When ScGa2AlO6 [R3, #146] is calculated with GGA-PBE, the formation energy is -2.51 eV/atom.
We ran r2SCAN meta-GGA on Sr2TiNbO6 [P4/mmm, #123] (remark: doubtful: it includes the strain energy of another functional's geometry) and found that its formation energy is -3.33 eV/atom.
When SrCa6Pb [P4/mmm, #123] is calculated with GGA-PBEsol, the formation energy is -0.16 eV/atom.
We ran GGA-PBE on Sc2ZnAl [P4/mmm, #123] (remark: doubtful: it includes the strain energy of another functional's geometry) and found that its formation energy is -0.42 eV/atom.